Calculated properties

Within DFT-r2SCAN, Sc6AsSe5 (C2/m) is found to have an E_f of -1.80 eV atom⁻¹.
Mg2Si2AsP3 (C2) was studied in DFT-r2SCAN, where its lattice thermal conductivity along the a axis at 300 K from the Boltzmann transport equation with r2SCAN equals 19.08 W m-1 K-1, its b-axis lattice thermal conductivity at 300 K from the Boltzmann transport equation with r2SCAN equals 18.41 W m-1 K-1, its lattice thermal conductivity κ_L in the c direction at 300 K from the phonon BTE with the r2SCAN functional equals 21.04 W m-1 K-1, its Λ_50 at 300 K (phonon BTE, r2SCAN) equals 185.4 nm, its isotope-pure κ_ph at T = 300 K, averaged over directions (BTE, r2SCAN) equals 20.21 W m-1 K-1 and its 4-phonon to total scattering rate ratio for heat-carrying modes (phonon BTE, r2SCAN, 300 K) equals 6.5 %.
Within r²SCAN+rVV10, TiFeCoAl (F-43m) is found to have an E_f of -0.47 eV atom⁻¹.
Li4MgAu (P3m1) was studied in DFT-r2SCAN, where its E_f equals -0.27 eV atom⁻¹.
Within r²SCAN, for one domain at 0 K, Mg2GaSbN4 (Pc) is found to have a magnitude of the longitudinal piezoelectric coefficient d_33 along c of 7.2 pC/N.
Within DFT-r2SCAN, Cu3Ta2O8 (P-1) is found to have a K_0 of 126 GPa.
Within r²SCAN+rVV10, Bi8Te3 (R-3m) is found to have a theoretical density of 8.85 g cm⁻³, an energy relative to competing phases of 6 meV/atom, an energy of cohesion of 2.66 eV atom⁻¹ and a density of states at the Fermi level of 0.06 per eV per atom.
Within r²SCAN+rVV10, the (114) face of Ag2CuSbTe4 (I-42m) is found to have a γ_surf of 0.42 J/m².
MgZnSe2 (P-4m2) was studied in AMSET without the carriers' screening of phonons (r²SCAN's bands fitted to HSE06's, with spin-orbit coupling), where its Fröhlich scattering fraction for electrons in the impurity-free crystal at 900 K equals 96 %, its thermoelectric power factor (PF) anisotropy ratio, best/worst axis, with electron doping optimised for the best axis (AMSET, T = 900 K) equals 1.0, its (S²σ)_max along the best-performing axis (n-type, T = 900 K, AMSET) equals 4.3 μW/(cm K²), its electrical conductivity σ calculated with AMSET for 10¹⁹ cm⁻³ electron doping at 900 K equals 73 S/cm and its electron mobility at n = 10¹⁹ cm⁻³ and 900 K (AMSET) equals 45 cm² V⁻¹ s⁻¹.
YAgO2 (P63/mmc) was studied in DFT-r2SCAN, where its volume equals 16.5 Å^3/atom.
W2AlSi3 (P4mm) (start: PBEsol) was studied in G0W0@PBEsol, where its τ_e at 2 eV (G₀W₀, PBEsol starting point) equals 14.1 fs, its electron inelastic mean free path at 2 eV (G0W0 on top of PBEsol) equals 8.5 nm, its τ_h at 2 eV (G₀W₀, PBEsol starting point) equals 6.6 fs, its hole inelastic mean free path at 2 eV (G0W0 on top of PBEsol) equals 1.9 nm and its electron inelastic mean free path at 5 eV (G0W0 on top of PBEsol) equals 1.8 nm.
stannite Cu2CdSiTe4 was studied in strained cells' stresses (r²SCAN+rVV10), where its input longitudinal modulus for the AMSET calculation equals 88 GPa.
Within r²SCAN+rVV10, Sc3Sb2Se (Immm) is found to have a volume of 23.5 Å^3/atom.
NaAgGa2O4 (P-3m1) was studied in DFT-HSE06, where its calculated bandgap equals 2.84 eV.
Within r²SCAN+rVV10, Chevrel-phase NdMo6S8 is found to have a theoretical density of 5.91 g cm⁻³, an energy relative to competing phases of -46 meV/atom and a density of states at the Fermi level of 0.38 per eV per atom.
Pr2Zn3Ge6 (Cmcm) was studied in r²SCAN, for the best-conducting or the mean polarisation (remark: above a zero of ε1 at 0.80 eV that is too damped to count), where its E_pl of the lowest plasmon mode (best-conducting or average polarization) equals 15.10 eV.
Within DFT-r2SCAN, Ca2Pd3Ge (R-3m) is found to have an RMS Fermi velocity v_F,rms of 6.88 10⁵ m/s, an unscreened plasma frequency along a of 3.44 eV, an ω_p,b of 3.44 eV and a c-axis plasma energy ħω_p of 5.33 eV.
Ti3SiO (Cmcm) was studied in DFT-r2SCAN, where its r2SCAN electron-phonon resistivity at 300 K in the lowest-resistivity direction, including any SOC correction equals 21.46 uOhm cm.
Within r²SCAN+rVV10, HfGeTe4 (Cmc21) is found to have a K_0 of 29 GPa.
Within HSE06+D3, enargite-type Cu3PS4 is found to have a calculated lowest direct bandgap of 2.65 eV, a theoretical density of 4.33 g cm⁻³ and an energy relative to competing phases of -119 meV/atom.
The (101) face of Ca2Ag5 (Ibam) was studied in DFT-r2SCAN, where its work function φ equals 3.37 eV.
Within DFT-r2SCAN, CaSn2O3 (Pnma) is found to have a theoretical density of 5.12 g cm⁻³, an energy relative to competing phases of 133 meV/atom and an energy of cohesion of 4.78 eV atom⁻¹.
Within G0W0@r²SCAN (with r²SCAN's spin-orbit coupling added), MgGa2SnN4 (I-42m) is found to have a calculated G0W0+SOC direct band gap of 2.66 eV and a calculated E_g,dir − E_g (G0W0+SOC) of 0.00 eV.
Mn3Ru (Fm-3m) was studied in DFT-r2SCAN, where its E_f equals -0.12 eV atom⁻¹.